Simulation summary

A substitutional oxygen impurity at the sulfur site (2-fold site) in Tl4ZrS4 in C2/m, monoclinic (1 of 12 replaced) was studied in DD-RSH-CAM+SOC, where its theoretical widest gap near the Fermi level equals 1.632 eV and its theoretical gap between filled and empty levels equals 1.632 eV.

Within PBEsol+DMFT, a free-standing 2D crystal of Nb3ReSe8 in Cm, monoclinic (layer count 1) is found to have a largest lasting moment of a d shell in the paramagnet of 0.304 μB, a largest instantaneous moment of a d shell of 1.711 μB and a mass enhancement of the quasiparticles of 1.181.

A neutral vacant germanium site (next to 2 Ge, 1 Si and 1 Sn) in Sn4Ge3Si9 in Pm, monoclinic (32-atom host supercell, chemical potentials taken from the elemental phases) was studied in r²SCAN (remark: doubtful), where its formation energy equals 1.89 eV.

Within r²SCAN, a neutral Ag vacancy (next to 6 Ag and 8 Ca) in Ca4Ag3Ge in R-3m (32-atom cell, from the pure elements) is found to have a formation energy of 0.71 eV.

The (001) face of Tl2ZnF4 in I4/mmm, tetragonal (slab thickness = 6.9 Å) was studied in HSE06, where its theoretical smallest direct gap equals 5.359 eV.

Within LDA, the (10-10) face of PdTl2F6 in P-3m1, trigonal (slab thickness = 10.2 Å) is found to have an electron affinity of 5.38 eV.

Within GGA-PBEsol, the (001) face of FeTeO3F in P21/c, monoclinic (slab thickness = 18.5 Å) (remark: not the ground state) is found to have a work function of 5.04 eV.

Within PET-OMat-S (machine-learned potential), MoNi2Si3 in R3m is found to have an elastic constant C44 of 66.70 GPa, a Poisson's ratio (Hill average) of 0.355, a longitudinal speed of sound in a polycrystal of 6.255 km/s, a transverse speed of sound in a polycrystal of 2.966 km/s and an elastic Debye temperature of 413.2 K.

The (110) surface of Mg8Au3Sn2 in Cmmm (7.6 Å film) was studied in r2SCAN+D3(BJ), where its work function equals 3.72 eV.

Within r²SCAN, the (10-10) face of ScPd2Sn in P63/mmc, hexagonal (slab thickness = 3.9 Å) is found to have a density of states within about 0.2 eV of the Fermi level of 0.553 states/eV per atom.

InMnF3 in P-1 was studied in HSE06 (remark: not the ground state), where its theoretical widest gap near the Fermi level equals 2.912 eV, its theoretical gap between filled and empty levels equals 2.912 eV and its largest spin moment on one atom equals 4.383 μB.

The (10-11) face of FePt4 in R-3m, rhombohedral (slab thickness = 9.4 Å) was studied in GGA-PBEsol, where its surface energy equals 2.24 J/m2.

Ti3Ir2Si3 in Cmcm, orthorhombic was studied in HISS, where its density of states within about 0.4 eV of the Fermi level equals 0.416 states/eV per atom.

Mg substituting for Ti in TiCuAl6 in P4/mmm (1 in 4) was studied in AM05 (remark: doubtful: it includes the strain energy of another functional's geometry), where its substitution energy equals 1.47 eV.

Cs2Cu2Cd2Se3S in Cm, monoclinic was studied in GW (G₀W₀@PBEsol), where its theoretical band gap equals 2.79 eV.

Within GGA-PBEsol, the (010) surface of Cs4RhO4 in C2/m (6.6 Å film) is found to have an electron affinity of 1.17 eV.